## Ir6ZnGa5 (Immm)
r2SCAN, harmonic results
lowest zone-centre optical mode frequency calculated with r2SCAN (negative if imaginary): 82 cm^-1
r2SCAN maximum zone-center phonon frequency without the nonanalytic correction: 239 cm^-1
lowest phonon frequency at cell-doubling wave vectors from r2SCAN (negative values denote imaginary modes): 54 cm^-1
softest unstable phonon frequency calculated with the r2SCAN functional (negative, or 0 if there is none): 0 cm^-1
phonon cutoff frequency from r2SCAN: 264 cm^-1
average phonon frequency (r2SCAN): 155 cm^-1

## scheelite-type KIO<sub>4</sub>
HSE results
theoretical E<sub>gap</sub>: 4.59 eV

## Pd6Ag5Sn (P2/m), (121) surface
RPBE results
work function Φ: 4.51 eV

## Hf<sub>4</sub>N<sub>5</sub> (I4/m), dilute-limit W incorporation
r²SCAN results
enthalpy of solution of W substituting for Hf: 0.92 eV
enthalpy of solution of W substituting for Hf at the solubility limit: 0.92 eV
volume change per W atom substituting for Hf: -3.3 Å³

## Rb<sub>2</sub>CrO<sub>4</sub> (Pnma), (0 0 1) facet, no spin
r²SCAN results
ionisation energy: 5.48 eV

## Sc3ZnO (Pm-3m)
r2SCAN+rVV10 results
shear modulus of elasticity: 85 GPa
E: 204 GPa

## Mg<sub>2</sub>Sn<sub>2</sub>As<sub>3</sub>P (C2)
HSE results
HSE06 hole complexity factor: 1.0
minimum effective mass of holes over all directions at the HSE06 level: 0.28 mₑ
largest principal hole effective mass (HSE06): 0.97 mₑ
smallest HSE06 direct gap between the top two valence bands near the band edge: 0.03 eV
assured N<sub>v</sub>*K* for holes (HSE06): 1.0
assured hole density-of-states effective mass (HSE06): 0.49 mₑ

## Hf3V2Ga6 (Pmmn), (011) surface
r²SCAN results
surface formation energy: 1.76 J/m^2

## Hf<sub>3</sub>SnO<sub>8</sub> (P2)
G0W0 with the Bethe-Salpeter equation (from r2SCAN) results
remark: estimated for the indirect exciton, with the direct one at 5.58 eV
theoretical optical bandgap at the G0W0/BSE level: 5.44 eV

## Ta<sub>2</sub>CuGa<sub>3</sub> (P6<sub>3</sub>/mmc), (11-20) facet
r²SCAN results
surface formation energy: 1.72 J/m^2

## WO<sub>3</sub> (P2<sub>1</sub>/c), Li interstitial defect
the study of a defect in HSE06 (with r2SCAN's lattice and size correction) results
HSE06 donor ionization energy: 0.29 eV
distance of the deepest charge transition level from the closer band edge, calculated with HSE06: 0.29 eV

## murdochite-type Ni<sub>6</sub>MnO<sub>8</sub> (Fm-3m)
r²SCAN results
bulk elastic modulus: 187 GPa

## Bi3InS6 (R3m)
r²SCAN results
hydrogenic acceptor binding energy: 18.0 meV
hydrogenic acceptor radius: 10.8 Å
hydrogenic donor binding energy: 6.6 meV
donor Bohr radius: 32.5 Å
static dielectric constant for point-charge screening: 37.0

## Bi<sub>4</sub>As<sub>2</sub>Se<sub>3</sub> (P-3m1)
HSE06+D3 results
volume per atom: 26.4 Å³ per atom

## Y3AgN (Pm-3m, #221), (110)-oriented surface
r²SCAN results
work function Φ: 2.65 eV

## RbInTe<sub>2</sub> (I4/mcm)
HSE06+D3 results
theoretical smallest direct gap: 2.21 eV
theoretical band gap in the presence of spin-orbit coupling: 1.57 eV
mass density: 5.61 g/cc
decomposition energy ΔE<sub>d</sub> (compound minus competing phases): -100 meV atom⁻¹